tetragonal Fe2NiPd intermetallic [I4/mmm] / DFT (r2SCAN) / states at the Fermi level: 0.62 per eV per atom
hexagonal Zr5Nb intermetallic [P-62m] / DFT (r2SCAN) / states at the Fermi level: 1.30 per eV per atom
orthorhombic Sr4MgAg3 intermetallic [Pmm2] / DFT (r2SCAN) / states at the Fermi level: 0.59 per eV per atom
tetragonal Y4BSeS2 [I-4m2] / DFT (r2SCAN) / states at the Fermi level: 0.24 per eV per atom